According to GGA-PBEsol, Y2In2BN5 (No. 166) (remark: without LO-TO splitting) has a highest optical phonon frequency at Γ of 668 cm^-1. At the HSE level, CaCu2SiS4 (No. 121) (+1.6% strain along the [100] axis, no transverse cell relaxation) (remark: without LO-TO splitting) shows a highest optical phonon frequency at Γ of 516 cm^-1.